First-principles data

Task: estimate the LDA result for a 2D sheet of MoReS4.
Answer: density of states within about 0.2 eV of the Fermi level 0.498 states/eV per atom

Q: What does LDA give for BiTiO3 in No. 221 (under an applied pressure of 4 GPa)?
A: The density of states within about 0.2 eV of the Fermi level is 0.438 states/eV per atom.

Task: estimate the PBEsol result for HfZr in No. 187 (biaxially strained by +2% in the (0001) plane).
Answer: density of states within about 0.2 eV of the Fermi level 0.886 states/eV per atom, mean Fermi velocity 3.200 10⁵ m/s and mean in-plane stress, positive in tension 3.474 GPa

Task: estimate the PBE result for K2ReF4Cl2 in No. 123 (under an applied pressure of 1.5 GPa) (remark: doubtful).
Answer: density of states within about 0.2 eV of the Fermi level 0.413 states/eV per atom

Task: estimate the PBE+SOC result for Al3Ni in Pm-3m.
Answer: density of states within about 0.2 eV of the Fermi level 0.483 states/eV per atom, mean Fermi velocity 6.958 10⁵ m/s, shear modulus (Hill average) 35.85 GPa, Young's modulus (Hill average) 97.07 GPa, elastic constant C11 186.7 GPa and elastic constant C12 72.58 GPa
In experiments on Al3Ni (Pnma), the Young's modulus is 138 GPa (single crystal, whisker, along its axis, median).

Task: estimate the PBEsol result for γ-titanium monohydride in No. 131 (under an applied pressure of 7.5 GPa).
Answer: density of states within about 0.2 eV of the Fermi level 0.543 states/eV per atom and mean Fermi velocity 2.688 10⁵ m/s

Task: estimate the PBEsol result for SrNbSbS6 in No. 149 (remark: doubtful).
Answer: density of states within about 0.2 eV of the Fermi level 0.137 states/eV per atom

Task: estimate the PBEsol result for zinc telluride (ZnTe) in No. 194 (cell parameters taken from MnTe).
Answer: density of states within about 0.2 eV of the Fermi level 0.282 states/eV per atom and mean Fermi velocity 5.139 10⁵ m/s